| Compound | Symmetry | Case | Method | Density of states within about 0.4 eV of the Fermi level [states/eV per atom] |
|---|---|---|---|---|
| Pd3Cd7 | Im-3m | on the lattice of Pd3Ga7 | LAK | 0.305 |